Simulation summary

We ran HSE06 on Cd_Ta in theta-tantalum nitride (space group P6̄m2, #187) (1 out of 18) and found that its ΔE_sub is 6.24 eV.
We ran HSE06 on Fe_Al in RuCu₃Al₈ (space group Pm3̄m, #221) (1 out of 32) and found that its ΔE_sub is 1.37 eV.
When Bi_Mn in τ-manganese aluminum (space group P4/mmm, #123) (1 out of 16) is calculated with HSE06 (remark: doubtful), the ΔE_sub is 2.06 eV.
We ran HSE06 on Al substituting for Si (site 1 of 3) in PtNi2Si3 (space group R3m) (1 in 12) and found that its ΔE_sub is -0.67 eV.
When Ga_Zn (5-fold site) in Sr₃Ag₃Zn₈ (space group C2/m, #12) (1 out of 16) is calculated with HSE06, the ΔE_sub is -0.38 eV.
We ran r2SCAN+rVV10 on Pd_Co in Fe₅CoPt₄ (space group Pmmm, #47) (1 out of 4) (remark: doubtful: it includes the strain energy of another functional's geometry) and found that its ΔE_sub is -0.33 eV.
When Tl_In (2-fold site) in IrIn₃ (space group P4₂/mnm, #136) (1 out of 24) is calculated with r2SCAN+SOC (remark: doubtful: it includes the strain energy of another functional's geometry), the ΔE_sub is 0.53 eV.
We ran optB88-vdW on In_Mg in Mg₂YPd₅ (space group I4/mmm, #139) (1 out of 8) (remark: doubtful: it includes the strain energy of another functional's geometry) and found that its ΔE_sub is 0.31 eV.
We ran HSE06+D3(BJ) on Te_Cl in yttrium oxychloride (YOCl) (space group R3̄m, #166) (1 out of 8) (remark: doubtful: it includes the strain energy of another functional's geometry) and found that its ΔE_sub is 4.10 eV.
We ran PBEsol+D3 on Se substituting for O (next to 1 Al) in Ca3Al2O6 (space group I4/mmm) (1 in 30) (remark: doubtful: it includes the strain energy of another functional's geometry) and found that its ΔE_sub is 4.40 eV.
We ran r2SCAN on Zn_In (7-fold site) in Au₅In₃ (space group Cmcm, #63) (1 out of 12) (remark: doubtful: it includes the strain energy of another functional's geometry) and found that its ΔE_sub is 0.46 eV.
When P_S (site 1 of 2) in GaSH (space group P1, #1) (1 out of 8) is calculated with r2SCAN+D3(BJ), the ΔE_sub is 2.20 eV.
When Sc_Y (site 1 of 3) in Y₅Ag (space group P4/mmm, #123) (1 out of 20) is calculated with HSE06, the ΔE_sub is 0.10 eV.
When Y_Mo in epsilon-molybdenum trioxide (1 out of 8) is calculated with optB88-vdW (remark: doubtful: it includes the strain energy of another functional's geometry), the ΔE_sub is 2.02 eV.
We ran PBEsol on Fe substituting for Ge in Cu2Sb-type MnAlGe (space group P4/nmm) (1 in 8) and found that its ΔE_sub is 0.65 eV.
When Pd_Ir in Y₃Ir₂AgIn₃ (space group P31m, #157) (1 out of 6) is calculated with PBEsol, the ΔE_sub is -0.65 eV.
We ran PET-OMat-S (machine-learned potential) on Pt substituting for Ir in UIrSi3 (space group I4mm) (1 in 5) and found that its ΔE_sub is 0.35 eV.
We ran PET-OMAD-S (machine-learned potential) on C_P (6-fold site) in TiCo₆P₄ (space group P6̄m2, #187) (1 out of 12) and found that its ΔE_sub is 2.74 eV.
We ran PBEsol on Cd_Sc in Ba₂ScAgO₄ (space group P4/mmm, #123) (1 out of 4) and found that its ΔE_sub is 7.92 eV.
We ran r2SCAN on Br_S (site 2 of 6) in Hg₂Zn₅S₆Te (space group R3m, #160) (1 out of 18) and found that its ΔE_sub is 0.42 eV.
We ran PBEsol on P_Zn in chalcopyrite zinc germanium arsenide (space group I4̄2d, #122) (1 out of 16) (remark: doubtful) and found that its ΔE_sub is 2.48 eV.
We ran vdW-DF-cx on Hg_In in In₄AlAs₅ (space group I4̄, #82) (1 out of 16) (remark: doubtful: it includes the strain energy of another functional's geometry) and found that its ΔE_sub is 1.03 eV.
We ran r2SCAN on Ag substituting for Ni in Ca3PtPd2Ni6 (space group C2/m) (1 in 18) and found that its ΔE_sub is 0.15 eV.
When As substituting for Fe (next to 8 Fe) in Fe11Si5 (space group Pm-3m) (1 in 22) is calculated with SevenNet-l3i5 (machine-learned potential), the ΔE_sub is 0.42 eV.